First-principles data

GaAs (001) (clean, c(4x4) beta reconstruction), reaction Si2H6(g) → SiH3* + SiH3* (dissociative adsorption) at the two atoms of one dimer (bare As and bare As), the dimer is the middle one of its block, 1.28 nm² cell / r2SCAN+rVV10 (remark: other bonds change too) / product Si–As distance for the shorter of the two bonds formed in the reaction 2.37 Å / interatomic distance of the longer of the two new Si-As bonds after the reaction 2.42 Å
clean silicon (001) surface with a 2×1 reconstruction, reaction SiH4(g) → SiH3* + H* (dissociative adsorption; SiH3 goes to the As atom and H to the Si atom) at the two atoms of one dimer (bare Si and bare As), 2.36 nm² cell / r2SCAN+rVV10 / bond distance of the new Si-As bond in the product state 2.36 Å / bond distance of the new H-Si bond in the product state 1.49 Å